| Crystal | Case | Theory | Remark | Lower bound on the uptake rate on Ru(0001) relative to that on SiOCH at 150 °C, as log10 | Upper bound for the uptake rate on Ru(0001) relative to that on SiOCH, as log10, at 150 °C |
|---|---|---|---|---|---|
| bare Ru(0001) versus methylated amorphous SiO2 (a model of SiOCH), with 2.8 Si-CH3 and 1.4 OH per nm² | initial uptake of bis(ethylcyclopentadienyl)ruthenium after the inhibitor diethyl disulfide (100 Pa; a full layer wherever it stays), p_precursor = 10 Pa | transition-state theory on optB88-vdW//r²SCAN+rVV10 (no better than guessing on published processes) | r2SCAN+rVV10 missed its lab check on sticking probabilities; first steps on ideal surfaces, not a film's selectivity; one patch of a glass that a learned potential made; the limits are for a further step that takes 1 s or no time; the slab may have a lower form; this approach missed its lab check on selectivity; uptake on Ru(0001) is rough; uptake on SiOCH may be too high | 9.3 | 13.0 |